Calculated properties

compound & case & functional & remark & result \\
\hline
dissociation AlH* → Al* + H* on Al/Sc-terminated Al3Sc(111) & - & rev-vdW-DF2 & - & length of the breaking Al-H bond in the transition state 2.21 Å; ν_imag of the transition state (magnitude, slab frozen) 389 1/cm; transition-state net Bader charge of the adsorbate -0.62 e; ZPE difference between transition state and initial state -0.04 eV \\
dissociation of adsorbed AlH into adsorbed Al and H on Ru(0001) & - & rev-vdW-DF2 & - & length of the breaking Al-H bond in the transition state 2.38 Å; ν_imag of the transition state (magnitude, slab frozen) 425 1/cm; transition-state net Bader charge of the adsorbate 0.90 e \\
cleavage of hydrogen from surface-bound AlH2F, with AlHF and H both staying adsorbed, on Al3Ta(110) terminated by aluminum & - & rev-vdW-DF2 & - & length of the breaking Al-H bond in the transition state 2.60 Å; ν_imag of the transition state (magnitude, slab frozen) 393 1/cm; transition-state net Bader charge of the adsorbate -1.05 e; ZPE difference between transition state and initial state -0.06 eV \\
cleavage of hydrogen from surface-bound AlH(CH3)I, with Al(CH3)I and H both staying adsorbed, on Al3Ti(110) terminated by aluminum & - & rev-vdW-DF2 & - & length of the breaking Al-H bond in the transition state 3.06 Å; ν_imag of the transition state (magnitude, slab frozen) 443 1/cm; transition-state net Bader charge of the adsorbate -1.20 e; ZPE difference between transition state and initial state -0.06 eV \\
reaction AlH2(Cp)* → AlH(Cp)* + H* on Al-terminated θ-CuAl2(001) & - & rev-vdW-DF2 & the saddle is mainly another motion than the bond's breaking & length of the breaking Al-H bond in the transition state 2.90 Å; ν_imag of the transition state (magnitude, slab frozen) 351 1/cm; transition-state net Bader charge of the adsorbate -1.05 e; ZPE difference between transition state and initial state -0.10 eV \\
H abstraction from adsorbed AlH2(N(CH3)3), giving AlH(N(CH3)3)* + H*, on Al/Ir-terminated IrAl(110) & - & rev-vdW-DF2 & - & length of the breaking Al-H bond in the transition state 3.03 Å; ν_imag of the transition state (magnitude, slab frozen) 282 1/cm; transition-state net Bader charge of the adsorbate 1.10 e; ZPE difference between transition state and initial state -0.06 eV \\
AlH(N(CH3)2)* dissociation to Al(N(CH3)2)* and H* on the W(110) surface & - & rev-vdW-DF2 & - & length of the breaking Al-H bond in the transition state 2.04 Å; ν_imag of the transition state (magnitude, slab frozen) 471 1/cm; transition-state net Bader charge of the adsorbate 0.11 e; ZPE difference between transition state and initial state -0.04 eV \\
reaction AlH2(acac)* → AlH(acac)* + H* on Ir(111) & acac: acetylacetonate & rev-vdW-DF2 & - & length of the breaking Al-H bond in the transition state 2.65 Å; ν_imag of the transition state (magnitude, slab frozen) 48 1/cm; transition-state net Bader charge of the adsorbate 1.10 e; ZPE difference between transition state and initial state -0.06 eV \\
the reaction AlH2(CH2CHCH2)* → AlH(CH2CHCH2)* + H* on Al/Ni-terminated NiAl(110) & - & rev-vdW-DF2 & - & length of the breaking Al-H bond in the transition state 2.41 Å; ν_imag of the transition state (magnitude, slab frozen) 260 1/cm; transition-state net Bader charge of the adsorbate 0.17 e; ZPE difference between transition state and initial state -0.07 eV \\
reaction AlH(Cp)* → Al(Cp)* + H* on Al-terminated RuAl(100) & - & rev-vdW-DF2 & - & length of the breaking Al-H bond in the transition state 2.56 Å; ν_imag of the transition state (magnitude, slab frozen) 84 1/cm; transition-state net Bader charge of the adsorbate -0.82 e; ZPE difference between transition state and initial state -0.04 eV \\
AlH(N(CH3)3)* dissociation to Al(N(CH3)3)* and H* on the Mo(110) surface & - & rev-vdW-DF2 & - & length of the breaking Al-H bond in the transition state 1.93 Å; ν_imag of the transition state (magnitude, slab frozen) 229 1/cm; transition-state net Bader charge of the adsorbate 0.48 e; ZPE difference between transition state and initial state -0.05 eV \\
AlHCl2(ads) → AlCl2(ads) + H(ads) on the Cu(111) surface & - & rev-vdW-DF2 & - & length of the breaking Al-H bond in the transition state 2.07 Å; ν_imag of the transition state (magnitude, slab frozen) 359 1/cm; transition-state net Bader charge of the adsorbate 0.15 e \\
reaction AlH2(Cp)* → AlH(Cp)* + H* on Al/Rh-terminated RhAl(110) & - & rev-vdW-DF2 & - & length of the breaking Al-H bond in the transition state 2.72 Å; ν_imag of the transition state (magnitude, slab frozen) 274 1/cm; transition-state net Bader charge of the adsorbate -0.07 e; ZPE difference between transition state and initial state -0.04 eV \\
the reaction AlH3* → AlH2* + H* on Ni(111) & - & rev-vdW-DF2 & a reactant or product has no intact minimum; further bonds break past the saddle & length of the breaking Al-H bond in the transition state 1.97 Å; ν_imag of the transition state (magnitude, slab frozen) 430 1/cm; transition-state net Bader charge of the adsorbate 0.46 e; ZPE difference between transition state and initial state -0.05 eV \\
loss of one H atom from adsorbed AlH(CH3)2 to the Al/Co-terminated CoAl(110) surface, leaving Al(CH3)2* and H* & - & rev-vdW-DF2 & it probably has a faster way to split & length of the breaking Al-H bond in the transition state 2.33 Å; ν_imag of the transition state (magnitude, slab frozen) 385 1/cm; transition-state net Bader charge of the adsorbate 0.18 e; ZPE difference between transition state and initial state -0.05 eV \\
the reaction AlHCl2* → AlCl2* + H* on Al-terminated γ-TiAl(110) & - & rev-vdW-DF2 & - & length of the breaking Al-H bond in the transition state 2.31 Å; ν_imag of the transition state (magnitude, slab frozen) 132 1/cm; transition-state net Bader charge of the adsorbate -1.60 e; ZPE difference between transition state and initial state -0.07 eV \\